Computed values

Task: estimate the r²SCAN0 result for a neutral O-site vacancy (3-fold site) in SrSiV2O8 (P-3, #147) (supercell of 36 atoms) (remark: doubtful: the result may have an error that comes from the set-up or the analysis).
Answer: maximum local spin moment 0.765 Bohr magnetons